Simulation summary

Formula & Space group & Case & Method & Remark & Result \\
\hline
GeO$_{2}$/Ge(001) interface with a nearby oxygen vacancy & - & 5.1 Å into the amorphous GeO2 from interface 2, total charge 0, reaction: Ge-Ge + a free H atom → Ge• + H-Ge, or a bridge of H & r2SCAN & one path at one site in one model; the start was held apart, and is no minimum; may include a change elsewhere in the stack; not checked against measurements & energy of the final state relative to the initial state -2.20 eV \\
Be and Hf co-doped wurtzite GaN (16.7% and 16.7% of cation sites, respectively) & - & relaxed lattice parameters and positions (zero stress), one Ga$_{32}$Be$_{8}$Hf$_{8}$N$_{48}$ SQS, no configurational averaging & HSE06 & not checked against measurements & a-axis length 3.210 Å; lattice constant c 5.074 Å \\
gallium zinc oxide (amorphous, 1 Ga per 1 Zn) & - & Ga atom (bonded to 4 O; 3.98 Å from the defect) at an O vacancy holding two H (charge +2; as one H on metal and a hydroxyl; the missing O was bonded to 2 Ga and 1 Zn; nearest metals Ga at 1.7 Å, Ga at 1.9 Å, Zn at 2.3 Å, Zn at 2.7 Å and Ga at 3.4 Å) & HSE06 on r2SCAN geometries & such values missed their lab check; a learned potential made the glass & quadrupole interaction constant C_Q of the ⁷¹Ga nucleus -10.0 MHz \\
(101)-oriented alpha-cristobalite SiO$_{2}$ with 4.9 Q3 Si-OH surface sites per nm² & - & band of the Si-O stretch of OH bonded to Si (mixed with the bend of OH bonded to Si; motion of the slab's own bonds; 5 modes per cell) at the reacting site before the step O-H* + BCl3 → O-BCl2* + HCl, simulation cell of 1.6 nm² & r2SCAN+rVV10 & such values missed their lab check in r2SCAN+rVV10 & harmonic wave number of the lowest-energy mode in the band 891 1/cm; max. harmonic freq. in the band 957 1/cm \\
indium gallium oxide (amorphous, 1 In per 5 Ga) & - & O atom (neighbours Ga at 1.87 Å (which has 5 O), Ga at 1.94 Å (5 O), In at 2.08 Å (5 O)), pristine, quenched model 6 & r2SCAN ΔSCF & not checked against measurements; a learned potential made the glass & E$_{B}$(O 1s) − ⟨E$_{B}$(O 1s, defect-free film)⟩ -0.54 eV \\
bare Co(0001) slab & - & surface Co atom (bonded to 9 Co, and to C of the adsorbate; 0.1 Å above the adsorbate-free surface's top heavy atom; one of 3 alike) beside reacted COS (split into CO (on Co) and S (on Co)), areal coverage of 1.19 per square nanometer & RPBE ΔSCF on r2SCAN+rVV10 geometries & its lab check passed, but had no case like this; its calibration, in a metal, may not carry over; other products may be lower; about the mean of a spin-split line & Co 2p3/2 core-level binding energy relative to E$_{F}$ (calibrated against one experimental peak) 778.17 eV \\
cubic AlP & - & C-on-P substitution, net charge -1 e & HSE06 (partly with r2SCAN force constants) + T-matrix & not checked against measurements; the defect's scattering is probably a little low; a charged defect's resonance can depend on the cell's size & lowest-lying phonon scattering resonance frequency, phase-shift derived, sharp or broad 6.6 THz \\
zinc-blende InP & F-43m, No. 216 & N-on-P substitution paired with an interstitial H atom, charge +1, atom: In with 1 N at 2.25 Å and 3 P at 2.54 to 2.58 Å, 2.3 Å from the defect & PBEsol ΔSCF on r2SCAN geometries & such values missed their lab check, which had only other elements; one k-point can split like atoms by about 0.3 eV & In 3d core-level shift relative to the perfect crystal 0.37 eV \\
zinc-blende ZnS & F-43m & Cr on Zn's site, in its lowest form at each charge & r2SCAN & not checked against measurements & V$_{rel}$ (q = 0) 3.4 Å³; lowest (most negative or least positive) strain derivative of the formation energy among defect orientations, (001) biaxial tension, q = 0 -62 meV/%; maximum dE_f/dε over defect orientations for biaxial tensile strain in the (001) plane, charge state 0 11 meV/%; rate of change of the formation energy with uniaxial-stress tensile strain along [110], q = 0, lowest value over orientations -32 meV/%; rate of change of the formation energy with uniaxial-stress tensile strain along [110], q = 0, highest value over orientations 6 meV/% \\
gas-phase insertion reaction of SiF$_{2}$ with ScBr$_{3}$ giving Sc(SiBrF$_{2}$)Br$_{2}$ & - & - & ωB97X-D3(BJ) & - & length of the reacting Sc–Br bond in the first reactant 2.41 Å; Sc–Br Mayer bond order in the first reactant (reacting bond) 1.12; Hirshfeld charge q_Sc in reactant 1 0.59 e \\
Zn on Hf's site near the interface of amorphous HfO2 on amorphous InGaZn4O7 & - & 2.5 Å into the amorphous HfO2 from interface 1, at a site bonded to 7 O & HSE06 & one site in one model & M$_{tot}$ (spin) for charge state -1 1 μB; Zn–O bond length, the shortest bond of the Zn atom, in charge state -1 1.957 Å; Q(Zn) from IAO analysis, charge state -1 1.54 e; largest local magnetic moment by Hirshfeld analysis, on O, charge state -1 0.78 μB \\
V2AlC & P63/mmc & Ti migration by the interstitial mechanism & r2SCAN & not checked against measurements & migration barrier within the (001) plane 1.41 eV; upper bound on the migration barrier for three-dimensional diffusion 4.10 eV; highest saddle-point energy along the Ti diffusion path relative to bulk Ti 5.00 eV; relative energy of the true interstitial configuration, referenced to the most stable configuration with the atom on a host site 0.84 eV; E$_{m}$ for the direct interstitial mechanism, solute never residing on a host site 0.82 eV \\
amorphous In-Ga-Zn-O (In:Ga:Zn = 2:1:1) & - & O vacancy with one H 3.4 Å away (charge 0; as H on metal; the missing O was bonded to 3 In and 1 Zn; the metals nearest to the vacant site are Ga at 1.7 Å, In at 1.8 Å, In at 2.3 Å, Zn at 2.9 Å and In at 3.6 Å) & HSE06 & not checked against measurements; a learned potential made the glass & energy above the average of the two neighbouring charge states (positive values indicate a form that is never stable) 1.50 eV \\
hexagonal La$_{2}$O$_{3}$ & - & Sr-on-La substitution paired with an interstitial H atom, net charge 0 e & r2SCAN & - & 2-atom average of the O net atomic charge (Bader) at 1.9 Å from the defect center -1.40 e; Bader charge of one O atom 2.4 Å from the defect center -1.38 e; Bader charge of one O atom 3.0 Å from the defect center -1.44 e; Bader charge of one O atom 3.1 Å from the defect center -1.38 e; Bader charge of one La atom 3.2 Å from the defect center 2.08 e; Bader charge of one O atom 3.3 Å from the defect center -1.45 e \\
decomposition of SiH$_{3}$N(CH$_{3}$)$_{2}$* to SiH$_{2}$N(CH$_{3}$)$_{2}$* + H* over silicon-terminated tetragonal MoSi$_{2}$(112) with preadsorbed fluorine (14.5 atoms/nm²) & - & A = 1.24 nm² & RPBE//rev-vdW-DF2 & the layer has a lower arrangement that the search missed; the barrier may be too high, as the path starts above the reactants' lowest state; the surface itself rearranges; the layer rearranges into a higher form than its reference, and a lower one may exist; may include a further rebuilding of the surface & TS energy vs. gas-phase reactant 1.83 eV; transition-state energy relative to that on the clean surface, both referenced to the gas phase 1.61 eV \\
Ga7AlAs8 & F-43m & K on Ga's site, an ordered alloy, on the 24g site with 4 As neighbours at a mean 2.46 Å & HSE06 & - & nearest-neighbor K-As distance (charge state 0) 2.83 Å; K off-site displacement, q = 0 1.10 Å; nearest-neighbor K-As distance (charge state -1) 2.84 Å; K off-site displacement, q = -1 1.02 Å; nearest-neighbor K-As distance (charge state -2) 2.85 Å; K off-site displacement, q = -2 0.89 Å \\